Simulation summary

bixbyite In2O3, F_i-F_i pair, charge -1, spin 1/2, about C1 symmetry, nucleus: In with 6 O at 2.12 to 2.26 Å, 2.26 Å from the atom with the most spin by HSE06 → e²Qq/h of ¹¹⁵In 115 MHz, quadrupolar asymmetry parameter ηQ 0.68, Voronoi spin population of the atom -0.003 electrons, s contribution to the site's PAW-sphere spin magnetisation -0.003 electrons, spin-up minus spin-down p occupation in the atom's PAW sphere -0.004 electrons